First-principles data

[PET-OMat-S (machine-learned potential)] BiIn [F-43m]: ΔE relative to P4/nmm = 12.02 meV atom⁻¹
[PET-OMAD-S (machine-learned potential)] InTa2C [R3m], at the lattice parameters of Hf2InC (remark: without LO-TO splitting): highest optical phonon frequency at Γ = 615 cm^-1
[PET-OMAD-S (machine-learned potential)] 4H-Ag, -2% (0001) biaxial strain: lowest zone-centre optic mode frequency (negative when imaginary) = 54.05 cm^-1
[DFT (PBEsol)] AuCs2Cl [R-3m] (remark: without LO-TO splitting): highest optical phonon frequency at Γ = 109 cm^-1
[DFT (PBEsol)] FrLiHgS2 [I-4m2], +1.5% shear strain between [110] and [001] (remark: without LO-TO splitting): highest optical phonon frequency at Γ = 302 cm^-1
[MACE-MPA-0 (machine-learned potential)] Zr4Si2CN [P-3m1], -1.5% biaxial strain in the (0001) plane: strain energy per atom = 6.098 meV atom⁻¹, mean biaxial stress (tension positive) = -4.023 GPa
[PET-OMat-S (machine-learned potential)] ordered Mg0.5Zn0.5O [Pmmn]: orientation-averaged phonon thermal conductivity at 300 K = 8.502 W m⁻¹ K⁻¹, isotropic average of the lattice thermal conductivity tensor at 300 K in the absence of isotopic disorder = 8.606 W m⁻¹ K⁻¹
[PET-OMat-S (machine-learned potential)] Li2NaRbTe2 [P4mm]: formation energy from the elements = -1.02 eV per atom
[rVV10] Zr3HfSTe7 [P3m1]: N(E) within ~0.4 eV of EF = 0.348 states/eV per atom, GH = 18.38 GPa, modulus of elasticity (Hill average) = 45.65 GPa, elastic modulus C11 = 73.88 GPa, elastic modulus C12 = 17.09 GPa, elastic modulus C13 = 14.76 GPa
[PBEsol+DMFT] CrSrGe [P4/nmm] (remark: not the ground state): largest persistent d-electron local moment in the paramagnet = 3.399 μ_B, largest instantaneous d-shell magnetic moment = 3.674 μ_B
[r2SCAN meta-GGA] Zn3MgSe2Te2 [C2]: mean atomic volume = 26.6 Å³/atom
[r2SCAN meta-GGA] ZnCs2F5 [P4/mmm], +1% (001) biaxial strain: strain along the (001) plane normal = -0.692 %
[HSE06 hybrid DFT] CaAg2SiTe4 [I-42m]: theoretical minimum direct energy gap = 2.015 eV
[HSE06 hybrid DFT] AlRuSr2O6 [Fm-3m] (remark: not the ground state): theoretical band gap = 1.83 eV
[r2SCAN meta-GGA] Cu2TlAlSe4 [I-42m]: mean atomic volume = 23.6 Å³/atom
[r2SCAN meta-GGA] Nb4C3N [Fmm2]: formation energy from the elements = -0.54 eV per atom
[OFR2] AlZnCu2 [Fm-3m], at the lattice parameters of Ir2ZnAl: N(E) within ~0.2 eV of EF = 0.181 states/eV per atom, average vF = 13.82 10⁵ m/s
[HSE06 hybrid DFT] Mg3Ba2Ge [R-3m]: B0 = 29 GPa
[MS-B86bl] Co2C [Pnnm], -2.25% biaxial strain parallel to (001), zero out-of-plane strain: N(E) within ~0.2 eV of EF = 0.828 states/eV per atom, strain energy per atom = 18.73 meV atom⁻¹, mean biaxial stress (tension positive) = -16.00 GPa
[HISS] Mo4Nb [R-3m]: N(E) within ~0.2 eV of EF = 0.368 states/eV per atom
[DFT (PBEsol)] ZnAgAuZr [Imm2]: N(E) within ~0.4 eV of EF = 0.398 states/eV per atom, Γ-point frequency of the computational cell's topmost phonon branch = 197.1 cm^-1
[WC] RhZn2Ga [P4/mmm]: N(E) within ~0.2 eV of EF = 0.392 states/eV per atom, average vF = 7.732 10⁵ m/s
[HSE06 hybrid DFT] Al3AuRu2 [P4/mmm] (remark: doubtful: it includes the strain energy of another functional's geometry): formation energy from the elements = -0.81 eV per atom
[r2SCAN meta-GGA] α-cristobalite GeO2 [P41212], +2.25% uniaxial deformation along [100], cell otherwise fixed: mean nearest-neighbour (NN) spacing = 1.744 Å, shortest center-to-vertex distance in the O coordination polyhedron = 1.743 Å, distance from O to its farthest first-shell neighbor = 1.747 Å
[LDA (VWN)] MoZrS2Te2 [P-6m2]: N(E) within ~0.2 eV of EF = 0.620 states/eV per atom, maximum local spin moment = 0.000 μ_B
[DFT-LDA] Ag2Au3 [C2/m]: N(E) within ~0.2 eV of EF = 0.270 states/eV per atom
[PET-OMat-S (machine-learned potential)] Ga4AuAgCa6 [I4/mmm]: GH = 23.25 GPa, modulus of elasticity (Hill average) = 58.25 GPa, elastic modulus C11 = 75.94 GPa, elastic modulus C12 = 9.16 GPa, elastic modulus C13 = 32.29 GPa, elastic modulus C33 = 53.85 GPa
[DFT-LDA] Li4BaAs2 [R-3m]: theoretical band gap = 0.53 eV
[optB88-vdW] Ti2TaHfN4 [Cmmm]: N(E) within ~0.2 eV of EF = 0.438 states/eV per atom
[DFT-LDA] ZnSc3N [Pm-3m]: mean atomic volume = 16.0 Å³/atom
[r2SCAN+rVV10] Pd2Ta [Immm], -2.25% biaxial strain parallel to (100), zero out-of-plane strain: N(E) within ~0.2 eV of EF = 0.524 states/eV per atom, average vF = 5.508 10⁵ m/s, strain energy per atom = 28.42 meV atom⁻¹, mean biaxial stress (tension positive) = -13.85 GPa
[HSE06 hybrid DFT] In2Au2MgCa [P-3m1]: formation energy from the elements = -0.52 eV per atom